First-principles data

When zinc-blende SnGe is calculated with DFT (PBE) (remark: without LO-TO splitting), the top optical phonon is 220 cm⁻¹.
We ran PBE+rVV10L on 4H-Ge (biaxial ε∥ = +2.25%, (0001) plane) and found that its lowest optical phonon at the zone centre (negative if imaginary) is 43.87 cm⁻¹.